Calculated properties

transition-state theory on ωB97M-V//PBE0-D3(BJ) run on gas-phase reaction In(NMe2)3 → InH(NMe2)2 + MeN=CH2 (remark: not checked against measurements) finished: log10 of the first-order rate coefficient at the high-pressure limit, in s⁻¹, at 300 °C = -1.5, log10 of the first-order rate coefficient at the high-pressure limit, in s⁻¹, at 400 °C = 0.8